RPBE gives a Si dangling bond (backed by two Si and one Ge, a centre of the Pb family) near the interface of SiO2 on Si0.5Ge0.5(001) strained to Si (0.9 Å into the Si0.5Ge0.5 from interface 1, total charge 0, reaction: Si-H + H2O → Si-OH + H2) (remark: one path at one site in one model; not checked against measurements) an energy of the transition state relative to the neutral passivated site alone and H2O in the gas of 1.90 eV and an energy of the final state relative to the neutral passivated site alone and H2O in the gas of 0.16 eV.
r²SCAN predicts that near-interface trivalent silicon (two Si back bonds, one O back bond), HfO2/SiO2 bilayer on Si(001) (0.6 Å into the Si from interface 1, the upper (001) face of Si against SiO2, total charge 0, reaction: Si-H + H2O → Si-OH + H2) (remark: one path at one site in one model; r2SCAN's zero-point terms may not suit the hybrids; not checked against measurements) has an energy of the transition state relative to the neutral passivated site alone and H2O in the gas of 1.63 eV.
HSE06 predicts that a near-interface Si dangling-bond defect backed by one Si and two O in SiO2 on Si(110) (1.4 Å into the amorphous SiO2 from interface 1, total charge 0, reaction: Si-F + H2O → Si-OH + HF) (remark: one path at one site in one model; a route with other bond changes is lower; not checked against measurements) has an energy of the transition state relative to the neutral passivated site alone and H2O in the gas of 1.63 eV.